First-principles data

bixbyite In2O3, nitrogen-gallium pair (N_O–Ga_In), most stable configuration of each charge state by DD-r²SCAN (remark: its two charges lie on unlike sites or axes; not checked against measurements) -> transition level above valence band (+1/0) 2.15 eV, pressure coefficient of the transition level's height above the valence band (+1/0) -7 meV/GPa, pressure coefficient of the transition level's depth below the conduction band (+1/0) 43 meV/GPa